DFT results

Task: estimate the r2SCAN result for the Sn0.6Zr0.4O2–GaP interface (remark: a learned potential made the glass; this method failed its lab check).
Answer: insulator density 5.544 g/cm³ and insulator's optical permittivity 3.980

Task: estimate the r2SCAN result for BiCa deposited on ZrO2 (remark: a learned potential made the glass).
Answer: work function of the parted electrode 2.953 eV and unrelaxed work of separation 2.021 J/m²

Q: What does r2SCAN+rVV10 with HSE06 band edges give for P-3m1 Ag2BaS2(10-11) with a Pnnm CaCl2(100) overlayer?
A: The valence offset (film less substrate) is -3.34 eV and the conduction offset (film less substrate) is 1.72 eV.

Q: What does r2SCAN+rVV10 with HSE06 band edges give for P213 ZrOS(110) with a Fddd Ag2SO4(011) overlayer?
A: The valence offset (film less substrate) is -0.84 eV and the conduction offset (film less substrate) is -1.16 eV.